amorphous In-Ga mixed oxide with a molar In-to-Ga ratio of 1:1, O atom (bonded to 3 In and 1 Ga; 3.48 Å from the defect) at interstitial H (charge -1; as a hydroxyl; nearest metals Ga at 2.6 Å, In at 2.6 Å, In at 2.6 Å, In at 2.7 Å and In at 3.2 Å) | r2SCAN (remark: not checked against measurements; a learned potential made the glass; it may ionize in a larger cell; metals trap two of the electrons, and in HSE06 such forms are almost never as stable as charge +1; without the cell's charged background, about 0.2 eV higher per unit of positive charge; with the core hole its sign may differ) | initial-state O 1s binding-energy shift (relative to its element's mean in the defect-free film) -0.23 eV | initial-state O 1s binding-energy shift (relative to the same atom without the defect) -0.07 eV
wurtzite-phase Al0.67Sc0.33N in which arsenic occupies 2.08% of the anion positions, stress-free, one quasi-random Al32Sc16N47As cell, single domain | HSE06 (remark: not checked against measurements) | elastic constant C11 307 GPa | elastic constant C12 148 GPa | elastic constant C13 127 GPa | elastic constant C33 216 GPa | elastic constant C44 101 GPa
thermal ALD of CoAl on Al/Co-terminated CoAl(110) from Co(iPr-amd)2, then Al(CH3)2Cl, then H2, doses: 10 Pa for 2 s then 100 Pa for 10 s then 100 Pa for 10 s, with 5 s purges, iPr-amd: N,N'-diisopropylacetamidinate | a mean-field microkinetic model on optB88-vdW//rev-vdW-DF2 (worse than guessing on published processes) (remark: this model missed its lab check; the precursor already loosens a ligand as it lands; the model has no sink for the precursor's carbon, so any that stays limits growth; self-limited growth, with solid AlN favoured) | net Al growth per cycle (300 °C) 0.44 atoms/nm² | net Co growth per cycle (300 °C) 0.44 atoms/nm²
the gas-phase dissociative electron attachment e⁻ + CCl2I2 → CCl2I + I⁻ | r²SCAN-D4//ωB97X-D3(BJ) (remark: not checked against measurements) | thermochemical threshold energy at 0 K -1.62 eV